Crystal  Symmetry  System  Functional  Remark  Aluminum-27 nuclear quadrupole coupling eQV_zz/h [MHz]  Local spin population from Voronoi analysis [electrons]
wurtzite aluminum nitride  P63mc  oxygen–oxygen defect pair (O_{N}–O_{N}), charge -1, spin 1/2, about C1 symmetry, nucleus: Al with 1 O at 1.80 Å, 2 N at 1.90 to 1.91 Å and 1 Al at 2.54 Å, 2.9 Å from the atom with the most spin  r2SCAN on HSE06 geometries  this charge is never the stable one  -3.30  0.164
theta-alumina  -  hydrogen–hydrogen defect pair (H_{i}–H_{i}), charge +1, spin 1/2, about C1 symmetry, nucleus: Al with 6 O at 1.85 to 2.01 Å, 3.99 Å from the atom with the most spin  r2SCAN on HSE06 geometries  this charge is never the stable one  3.03  0.005